1. Mn₃Al₅ (Cmmm, orthorhombic), biaxially strained by +1.5% in the (001) plane, cell otherwise fixed: r²SCAN density of states within about 0.4 eV of the Fermi level 0.375 states/eV per atom, largest spin moment on one atom 3.074 μB
2. CaTiN₂O₈ (C2/m, monoclinic): GGA-PBEsol volume 10.7 Å³/atom
3. Ga3Al3N4P2 (P3m1), -4.5% uniaxial strain along [11-20]: r²SCAN lattice constant a 3.345 Å, lattice constant c 16.88 Å, density 4.270 g/cm³, mean distance to the nearest neighbour 1.991 Å, shortest distance from Ga to its first shell of neighbours 1.971 Å, longest distance from Ga to its first shell of neighbours 2.209 Å
4. RbAmO2F2 (R-3m), +2.25% biaxial strain in the (11-20) plane: r²SCAN magnetic moment 0.67 μB/atom
5. barium boride (Pm3̄m, cubic): HSE06 (remark: doubtful) theoretical smallest direct gap 0.437 eV
6. CsMnBiCl₆ (P312, trigonal): PET-OMat-S (machine-learned potential) lowest optical phonon at the zone centre (negative if imaginary) 35.75 cm⁻¹
7. selenospinel CuRh₂Se₄, biaxially strained by -2.25% in the (100) plane, cell otherwise fixed: GGA-PBEsol density of states within about 0.4 eV of the Fermi level 0.420 states/eV per atom, energy relative to the unstrained cell 14.56 meV/atom, mean in-plane stress, positive in tension -5.630 GPa
8. ordered Hf₀.₅Ti₀.₅Pd₂ (P4₂/mmc, tetragonal): GGA-PBEsol density 11.50 g/cm³, mean distance to the nearest neighbour 2.682 Å, lattice constant a 6.609 Å, lattice constant c 8.620 Å
9. ZrCo₃Ge₄ (Pm, monoclinic): r²SCAN density of states within about 0.2 eV of the Fermi level 0.560 states/eV per atom
10. trimanganese silicide (Pm3̄n, cubic): rev-vdW-DF2 theoretical band gap 0.00 eV [expt.: Mn3Si (Fm-3m): band gap = 0 eV (metallic, no gap)]
11. Freon 13 (Cmc2₁, orthorhombic), P = 1.5 GPa: DD-r2SCANH theoretical band gap 12.11 eV
12. Ga₂Al₄P₅As (Cm, monoclinic): mBJ hole mass (harmonic mean over directions) 0.385 m_e